In-Ga-O in the amorphous phase (In:Ga at. ratio 1:2), mean spectrum of 8 random O atoms, defect-free, quenched sample 6, 1 eV broadening, energy scale calibrated to ZnO's measured peak | r²SCAN with half a core hole (remark: not checked against measurements; a learned potential made the glass) | X-ray absorption cross-section σ at O K-edge peak 1 of 2: 1.01 Mb | cross section at the 2nd of 2 maxima in the O K-edge NEXAFS: 0.92 Mb
a-InGaZnO4 obtained at a quenching rate of 3 K ps⁻¹, O atom (neighbours Ga at 1.83 Å (which has 5 O), In at 2.10 Å (6 O), In at 2.15 Å (5 O)), defect-free, quenched sample 7, 1 eV broadening, energy scale calibrated to ZnO's measured peak | LAK with a full core hole on r²SCAN geometries (remark: not checked against measurements; a learned potential made the glass) | X-ray absorption cross-section σ at O K-edge peak 1 of 2: 0.74 Mb | cross section at the 2nd of 2 maxima in the O K-edge NEXAFS: 0.86 Mb
Ga-Zn-O in the amorphous phase (Ga:Zn at. ratio 1:2), O atom (of a hydroxyl; neighbours Zn at 2.06 Å (which has 4 O), Zn at 2.21 Å (4 O), Zn at 2.30 Å (5 O); H at 0.973 Å; 0.97 Å from the defect) at interstitial H (charge +1; as a hydroxyl; nearest metals Zn at 2.5 Å, Zn at 2.5 Å, Zn at 2.7 Å, Zn at 2.9 Å and Zn at 3.2 Å), 1 eV broadening, energy scale calibrated to ZnO's measured peak | LAK with a full core hole on r²SCAN geometries (remark: not checked against measurements; a learned potential made the glass; includes a lasting rearrangement of the glass) | X-ray absorption cross-section σ at O K-edge peak 1 of 2: 1.59 Mb | cross section at the 2nd of 2 maxima in the O K-edge NEXAFS: 0.97 Mb
In-Zn-O in the amorphous phase (In:Zn at. ratio 1:5), O atom (of a hydroxyl; neighbours Zn at 1.95 Å (which has 4 O), Zn at 2.07 Å (4 O), Zn at 2.17 Å (4 O); H at 1.011 Å; 1.01 Å from the defect) at interstitial H (charge +1; as a hydroxyl; nearest metals Zn at 2.3 Å, Zn at 2.4 Å, Zn at 2.8 Å, Zn at 2.8 Å and Zn at 2.8 Å), 1 eV broadening, energy scale calibrated to ZnO's measured peak | LAK with a full core hole on r²SCAN geometries (remark: not checked against measurements; a learned potential made the glass) | X-ray absorption cross-section σ at O K-edge peak 1 of 2: 1.05 Mb | cross section at the 2nd of 2 maxima in the O K-edge NEXAFS: 1.52 Mb
Ga-Zn-O in the amorphous phase (Ga:Zn at. ratio 2:1), O atom (neighbours Ga at 1.84 Å (which has 4 O), Ga at 1.89 Å (3 O), Zn at 2.05 Å (4 O); 2.44 Å from the defect) at an O vacancy (charge 0; the missing O was bonded to 2 Ga and 1 Zn; nearest metals Ga at 1.4 Å, Ga at 1.7 Å, Zn at 2.1 Å, Ga at 3.5 Å and Ga at 3.8 Å), 1 eV broadening, energy scale calibrated to ZnO's measured peak | LAK with a full core hole on r²SCAN geometries (remark: not checked against measurements; a learned potential made the glass) | X-ray absorption cross-section σ at O K-edge peak 1 of 3: 1.16 Mb | cross section at the 2nd of 3 maxima in the O K-edge NEXAFS: 0.80 Mb | O K-edge XANES peak cross-section (peak 3 of 3): 0.50 Mb
amorphous Ga-Zn oxide (Ga:Zn = 5:1), O atom (neighbours Ga at 1.86 Å (which has 4 O), Ga at 1.90 Å (5 O), Ga at 1.99 Å (5 O)), defect-free, quenched sample 5, 1 eV broadening, energy scale calibrated to ZnO's measured peak | r²SCAN with half a core hole (remark: not checked against measurements; a learned potential made the glass) | X-ray absorption cross-section σ at O K-edge peak 1 of 2: 1.45 Mb | cross section at the 2nd of 2 maxima in the O K-edge NEXAFS: 0.70 Mb
amorphous Ga-Zn oxide (Ga:Zn = 1:1), O atom (neighbours Ga at 1.85 Å (which has 4 O), Ga at 1.88 Å (4 O), Ga at 1.91 Å (4 O)), defect-free, quenched sample 7, 1 eV broadening, energy scale calibrated to ZnO's measured peak | LAK with a full core hole on r²SCAN geometries (remark: not checked against measurements; a learned potential made the glass) | X-ray absorption cross-section σ at O K-edge peak 1 of 3: 1.31 Mb | cross section at the 2nd of 3 maxima in the O K-edge NEXAFS: 1.24 Mb | O K-edge XANES peak cross-section (peak 3 of 3): 0.35 Mb
amorphous In-Zn oxide (In:Zn = 2:1), O atom (neighbours In at 2.05 Å (which has 5 O), In at 2.13 Å (4 O), In at 2.19 Å (5 O); 3.24 Å from the defect) at an O vacancy (charge 0; the missing O was bonded to 3 In and 1 Zn; nearest metals In at 2.0 Å, In at 2.1 Å, In at 2.5 Å, Zn at 2.8 Å and In at 3.0 Å), 1 eV broadening, energy scale calibrated to ZnO's measured peak | LAK with a full core hole on r²SCAN geometries (remark: not checked against measurements; a learned potential made the glass; it may ionize in a larger cell) | X-ray absorption cross-section σ at O K-edge peak 1 of 2: 0.60 Mb | cross section at the 2nd of 2 maxima in the O K-edge NEXAFS: 1.02 Mb
amorphous In-Ga-Zn oxide (In:Ga:Zn = 3:2:1), O atom (of a hydroxyl; neighbours Zn at 2.03 Å (which has 4 O), In at 2.23 Å (5 O), In at 2.24 Å (6 O); H at 0.969 Å; 0.97 Å from the defect) at interstitial H (charge +1; as a hydroxyl; nearest metals Zn at 2.3 Å, In at 2.4 Å, In at 2.6 Å, In at 2.7 Å and In at 3.5 Å), 1 eV broadening, energy scale calibrated to ZnO's measured peak | LAK with a full core hole on r²SCAN geometries (remark: not checked against measurements; a learned potential made the glass) | X-ray absorption cross-section σ at O K-edge peak 1 of 3: 1.05 Mb | cross section at the 2nd of 3 maxima in the O K-edge NEXAFS: 1.10 Mb | O K-edge XANES peak cross-section (peak 3 of 3): 0.70 Mb
In-Zn-O in the amorphous phase (In:Zn at. ratio 1:2), O atom (neighbours Zn at 1.97 Å (which has 4 O), Zn at 2.00 Å (4 O), In at 2.12 Å (6 O), Zn at 2.19 Å (5 O)), defect-free, quenched sample 3, 1 eV broadening, energy scale calibrated to ZnO's measured peak | r²SCAN with half a core hole (remark: not checked against measurements; a learned potential made the glass) | X-ray absorption cross-section σ at O K-edge peak 1 of 3: 0.93 Mb | cross section at the 2nd of 3 maxima in the O K-edge NEXAFS: 1.11 Mb | O K-edge XANES peak cross-section (peak 3 of 3): 0.50 Mb
amorphous InGaZnO_x (In/Ga/Zn molar ratio 1/4/1), O atom (of a hydroxyl; neighbours Ga at 1.85 Å (which has 4 O), In at 2.22 Å (6 O); H at 0.969 Å; 0.97 Å from the defect) at interstitial H (charge +1; as a hydroxyl; nearest metals Ga at 2.5 Å, In at 2.7 Å, Ga at 2.8 Å, In at 3.1 Å and Ga at 3.2 Å), 1 eV broadening, energy scale calibrated to ZnO's measured peak | r²SCAN with a full core hole (remark: not checked against measurements; a learned potential made the glass) | X-ray absorption cross-section σ at O K-edge peak 1 of 2: 1.48 Mb | cross section at the 2nd of 2 maxima in the O K-edge NEXAFS: 1.06 Mb
amorphous InGaZnO_x (In/Ga/Zn molar ratio 2/1/2), O atom (of a hydroxyl; neighbours Zn at 1.94 Å (which has 4 O), In at 2.06 Å (5 O); H at 0.987 Å; 0.99 Å from the defect) at interstitial H (charge +1; as a hydroxyl; nearest metals Zn at 2.5 Å, In at 2.7 Å, Zn at 2.7 Å, In at 2.8 Å and In at 3.5 Å), 1 eV broadening, energy scale calibrated to ZnO's measured peak | r²SCAN with a full core hole (remark: not checked against measurements; a learned potential made the glass; includes a lasting rearrangement of the glass) | O K-edge peak absorption cross section (single peak): 1.55 Mb
In-Zn-O in the amorphous phase (In:Zn at. ratio 5:1), O atom (neighbours Zn at 1.97 Å (which has 4 O), In at 2.12 Å (6 O), In at 2.21 Å (6 O), In at 2.29 Å (3 O); 3.16 Å from the defect) at an O vacancy (charge 0; the missing O was bonded to 3 In; nearest metals In at 1.6 Å, In at 1.9 Å, In at 2.1 Å, In at 3.6 Å and In at 3.6 Å), 1 eV broadening, energy scale calibrated to ZnO's measured peak | r²SCAN with a full core hole (remark: not checked against measurements; a learned potential made the glass) | O K-edge peak absorption cross section (single peak): 1.21 Mb
amorphous In-Ga oxide (In:Ga = 1:5), O atom (neighbours Ga at 1.83 Å (which has 5 O), Ga at 1.83 Å (5 O), Ga at 2.04 Å (5 O)), defect-free, quenched sample 3, 1 eV broadening, energy scale calibrated to ZnO's measured peak | r²SCAN with a full core hole (remark: not checked against measurements; a learned potential made the glass) | X-ray absorption cross-section σ at O K-edge peak 1 of 3: 1.34 Mb | cross section at the 2nd of 3 maxima in the O K-edge NEXAFS: 0.76 Mb | O K-edge XANES peak cross-section (peak 3 of 3): 0.53 Mb
In-Ga-O in the amorphous phase (In:Ga at. ratio 3:1), O atom (neighbours Ga at 1.92 Å (which has 6 O), In at 2.13 Å (6 O), In at 2.20 Å (6 O), In at 2.23 Å (5 O)), defect-free, quenched sample 6, 1 eV broadening, energy scale calibrated to ZnO's measured peak | r²SCAN with a full core hole (remark: not checked against measurements; a learned potential made the glass) | X-ray absorption cross-section σ at O K-edge peak 1 of 4: 0.65 Mb | cross section at the 2nd of 4 maxima in the O K-edge NEXAFS: 0.80 Mb | O K-edge XANES peak cross-section (peak 3 of 4): 0.75 Mb | peak absorption cross section σ_peak at the oxygen K edge (4th peak out of 4): 0.86 Mb
amorphous InGaZnO_x (In/Ga/Zn molar ratio 3/1/2), O atom (neighbours Ga at 1.85 Å (which has 4 O), Zn at 2.06 Å (4 O), In at 2.08 Å (5 O)), defect-free, quenched sample 6, 1 eV broadening, energy scale calibrated to ZnO's measured peak | r²SCAN with a full core hole (remark: not checked against measurements; a learned potential made the glass) | O K-edge peak absorption cross section (single peak): 1.10 Mb